{"formula": "InCrVF6", "sg": "P312", "case": "at 300 K", "xc": "r²SCAN+U", "frequency below which heat is carried in 100 nm grains (50%) [cm-1]": 112, "frequency below which heat is carried in 100 nm grains (90%) [cm-1]": 275}
{"formula": "monoclinic SrCrVO5", "sg": "C2/c", "case": "calculated at 600 K", "xc": "r²SCAN+U", "frequency below which heat is carried in 100 nm grains (50%) [cm-1]": 84, "frequency below which heat is carried in 100 nm grains (90%) [cm-1]": 388}
{"formula": "CaAl2O(BO3)2", "sg": "R-3c", "case": "at 600 K", "xc": "r²SCAN", "frequency below which heat is carried in 100 nm grains (50%) [cm-1]": 127, "frequency below which heat is carried in 100 nm grains (90%) [cm-1]": 375}
{"formula": "monoclinic ThB4O8", "sg": "C2/c", "case": "calculated at 300 K", "xc": "r²SCAN", "frequency below which heat is carried in 100 nm grains (50%) [cm-1]": 172, "frequency below which heat is carried in 100 nm grains (90%) [cm-1]": 507}